We ran Boltzmann equation in r2SCAN on Co2O3 (space group Pbcn) and found that its fractional contribution of intermode tunnelling to κ_ph at T = 300 K from the phonon Boltzmann equation in r2SCAN is 1.00 %, its anisotropy factor κ_lat(max)/κ_lat(min) at T = 300 K from the BTE with the r2SCAN meta-GGA is 1.31, its lattice contribution to the thermal conductivity along the least conducting axis at 300 K, calculated by solving the BTE with the r²SCAN functional is 49.47 W/m-K, its ⟨Γ/ω⟩ (phonon BTE, r2SCAN, 300 K) is 0.40 %, its average κ_L at 300 K (BTE, r2SCAN) is 58.67 W/m-K and its mean phonon thermal conductivity κ_ph at 300 K and 20 nm grain size calculated with the r2SCAN functional is 12.52 W/m-K.